Simulation summary

| Compound | Symmetry | System | Theory | Remark | Result |
|---|---|---|---|---|---|
| ScGa2AlO6 | R3 | -1.5% biaxial strain in the (0001) plane | DFT (LDA) | doubtful | hole mass (harmonic mean over directions) 1.969 m_e |
| CuMg₂O₃ | #71 | - | DFT (PBE) | - | density 4.579 g/cm³; mean distance to the nearest neighbour 2.121 Å; lattice constant a 3.024 Å; lattice constant b 4.246 Å; lattice constant c 9.047 Å; mean distance from the Cu site to its 6 nearest neighbours 2.151 Å |